Calculated properties

With LDA, we obtain for the (11-20) surface plane of Cd1 In1 O4 Sc1 [No. 160] (6.8 Å film) an ionization potential of 5.92 eV.

Calculations on NbZrCN [P4/mmm] with r2SCAN yield a N(E) within ~0.2 eV of EF of 0.350 states/eV per atom and an average band velocity magnitude at EF of 8.045 10⁵ m/s.

As measured, VO2 (P21/c) has a work function of 4.81 eV. With LDA, we obtain for the (100) surface plane of vanadium dioxide(R) (4.6 Å film) (remark: doubtful) a vacuum work function of 5.70 eV.

With PBEsol, we obtain for a neutral silicon-on-tellurium antisite defect in a sheet of silicon ditelluride (36-atom cell) (remark: doubtful) a N(E) within ~0.4 eV of EF of 0.403 states/eV per atom.

With revPBE+D3(BJ), we obtain for aluminum at the zinc position in Mg4 O5 Zn1 [No. 166] (1 in 4) (remark: doubtful: it includes the strain energy of another functional's geometry) an energy of substitution of -0.89 eV.

Calculations on the (100) surface plane of ε-dititanium nitride [No. 136] (7.4 Å film) with PBE yield a N(E) within ~0.2 eV of EF of 1.204 states/eV per atom.

Calculations on Al1 O6 Sc1 Y2 [No. 148] with vdW-DF-C09 yield a conduction-band effective mass of 0.82 m_e.

With PBE, we obtain for the (111) surface plane of Al2 Pd1 [No. 225] (10.3 Å film) a surface energy γ of 1.09 J/m².

Measurements on bulk HfO2 (phase not stated) find a smallest direct gap of 5.9 eV. Calculations on the (100) surface plane of hafnia [No. 12] (18.9 Å film) with PBE yield a calculated direct band gap of 3.646 eV.

Calculations on the (110) surface plane of B2 iron rhodium (8.4 Å film) with PBEsol yield a N(E) within ~0.2 eV of EF of 0.861 states/eV per atom, a spin polarization near EF of -53.01 % and a largest on-site spin moment of 3.156 μ_B.

With PBEsol, we obtain for the (11-20) surface plane of magnesium germanium nitride [No. 156] (11.2 Å film) an electron affinity of 4.12 eV.

With PBEsol, we obtain for Cd4 Hg2 S1 Se1 Te4 [No. 5] an E_f of -0.32 eV atom⁻¹.

Experimentally, AlN (P63mc) has a shear modulus of 131 GPa, a Young's modulus of 330 GPa (commercial ceramic) and a Poisson's ratio of 0.26. Calculations on 3C-aluminum nitride with optB88-vdW yield an arithmetic mean of the Voigt and Reuss shear moduli of 122.4 GPa, a Young's modulus (Voigt–Reuss–Hill average) of 302.8 GPa, a C11 of 282.1 GPa, a C12 of 146.4 GPa, a C44 of 181.8 GPa and a Poisson's ratio (Hill) of 0.237.

Calculations on a neutral vacant hafnium site in Hf1 S1 Se3 Sn1 [No. 156] (24-atom cell, from the pure elements) with PET-OMat-S+D3(BJ) (machine-learned potential) yield a defect formation enthalpy ΔHf of 6.99 eV.

Calculations on the (010) surface plane of monoclinic gallium sesquisulfide (9.8 Å film) with HSE06@PBE yield an electron affinity of 4.13 eV.

Calculations on Ge1 O4 Sn1 [No. 3] with optB88-vdW (remark: doubtful: it includes the strain energy of another functional's geometry) yield an E_f of -1.39 eV atom⁻¹.

With optB88-vdW, we obtain for neutral hydrogen at an interstitial site in Mo3 Nb1 S8 [No. 187] (36-atom cell, from the pure elements) (remark: doubtful: it includes the strain energy of another functional's geometry) a defect formation enthalpy ΔHf of 1.43 eV.

Calculations on As1 I6 P1 [No. 146] with LDA (VWN) (remark: doubtful: it includes the strain energy of another functional's geometry) yield an energy relative to the composition-weighted average of PI3 and AsI3 in their R-3 forms of -3.699 meV/atom.

With vdW-DF-cx, we obtain for an isolated sheet of Pt1 Se2 Te2 V1 [No. 8] (2 layers) a vacuum work function of 4.63 eV.

With PBE, we obtain for a neutral vacant silicon site (site 4 of 8) in C3 Ge1 Si8 [No. 8] (36-atom cell) a N(E) within ~0.4 eV of EF of 0.155 states/eV per atom.

Calculations on nitrogen at the oxygen position (6-fold site) in A-type scandia (11.1% N) with PBEsol yield a net μ_spin per cell of 1 μ_B and a largest on-site spin moment of 0.602 μ_B.

With rVV10, we obtain for Cl1 I1 Ni1 O8 [No. 146] a volume per atom of 14.2 Å³ per atom.

With PET-OMat-S (machine-learned potential), we obtain for YAl2GaN4 [P2/m] a volume per atom of 10.4 Å³ per atom.

Calculations on Ge1 In1 O7 Sc1 Si1 [No. 1] with LDA yield an E_f of -2.69 eV atom⁻¹.